DFT results

At the MS-B86bl level, orthorhombic TaPd2 (space group Fmmm) shows a density of states within about 0.4 eV of the Fermi level of 0.486 states/eV per atom.
According to vdW-DF-C09, hexagonal Mg4In3 (space group P63/m) (remark: doubtful: it includes the strain energy of another functional's geometry) has an energy of formation of -0.1 eV per atom.
According to BEEF-vdW, tetragonal SrCa5Zn4(1 1 0) surface (space group P4/mmm) (film 10.4 angstroms in thickness) (remark: doubtful) has a density of states within about 0.2 eV of the Fermi level of 1.018 states/eV per atom.
At the optB88-vdW level, C_i^× in monoclinic MoNiB2 (space group P21/m) (pure-element reservoirs, 32-atom supercell) (remark: doubtful: it includes the strain energy of another functional's geometry) shows a defect formation energy of 3.6 eV.
According to r2SCAN, Se_i^× in monoclinic Ba3SSe2 (space group C2/c) (calculated in a cell of 36 atoms) has a largest shift of a host atom of 0.986 Å.
According to r²SCAN+SOC, Al_Hg in orthorhombic CdHgSTe (space group I212121) (1 out of 8) (remark: doubtful: it includes the strain energy of another functional's geometry) has a substitution energy of -0.8 eV.
At the LDA level, Se substituting for Sb in Ge2SbS3 (space group P-1) (1 in 6) (remark: doubtful: it includes the strain energy of another functional's geometry) shows a substitution energy of 0.6 eV.
According to r²SCAN+rVV10, Sb_Se (next to 4 Cu) in orthorhombic Cu4TeSe5 (space group Pmmn) (1 out of 20) has a density of states within about 0.4 eV of the Fermi level of 0.540 states/eV per atom.
At the PET-OMAD-S (machine-learned potential) level, a neutral H interstitial in SrGa6 (space group P4/mmm) (28-atom cell, Sr-rich) shows a defect formation energy of 1.2 eV.
At the HSE06 level, orthorhombic K3AgH4 (space group Imm2) shows a calculated band gap of 3.0 eV.
At the PBEsol+DMFT level, Ir_Pt in fct CoPt (25% Ir doping) shows a largest lasting moment of a d shell in the paramagnet of 0.910 μB and a largest instantaneous moment of a d shell of 1.684 μB.
At the PBEsol level, chalcopyrite CdSiAs2 (space group I-42d) shows a mean electron mass of 0.05 electron masses.
At the r2SCAN level, Ga_Sc^× (site 1 of 3) in monoclinic Mg2Sc3GaO8 (space group Cm) (calculated in a cell of 28 atoms) shows a calculated widest gap near the Fermi level of 3.324 eV and a calculated gap between filled and empty levels of 3.324 eV.
At the PBEsol level, the (10-10) surface of BaNi3 (space group R-3m) (11.7 Å film) shows a density of states within about 0.2 eV of the Fermi level of 1.155 states/eV per atom.
At the HSE06 level, the (010) surface of Cd3Se2Te (space group Fdd2) (6.6 Å film) shows a calculated band gap of 2.3 eV.
According to rev-vdW-DF2, cubic ZrAgZn2 (space group Fm-3m) (remark: doubtful: it includes the strain energy of another functional's geometry) has an energy of formation of -0.2 eV per atom.
According to HSE06, Hf_La in rhombohedral BaLaNO (space group R3m) (1 out of 7) has a calculated widest gap near the Fermi level of 1.686 eV and a calculated gap between filled and empty levels of 0.000 eV.
According to mBEEF, orthorhombic HfZr2TiN2(0 1 0) surface (space group Amm2) (film 15.2 angstroms in thickness) has a calculated band gap of 0.0 eV.
According to LAK, trigonal Ti6CO2 (space group P-31m) has a density of states within about 0.4 eV of the Fermi level of 0.708 states/eV per atom.
According to PET-OMat-S (machine-learned potential), As substituting for Te (site 5 of 5) in Ge2Sb4Se3Te5 (space group Cm) (1 in 15) (remark: doubtful: it includes the strain energy of another functional's geometry) has a substitution energy of 0.3 eV.
At the HISS level, the (100) surface of BaSr2O3 (space group Immm) (7.4 Å film) shows an electron affinity of 0.8 eV.
According to HSE06+D3(BJ), rhombohedral Hf2TiTe6 (space group R-3) has a density of states within about 0.4 eV of the Fermi level of 0.218 states/eV per atom.
According to r2SCAN, the (11-20) surface of Hf2GeN (space group P63/mmc) (6.4 Å film) has a work function of 3.9 eV.
According to HSE06, Si_Ge in orthorhombic CdZnGeO4 (space group I212121) (1 out of 4) has a calculated widest gap near the Fermi level of 3.434 eV and a calculated gap between filled and empty levels of 3.434 eV.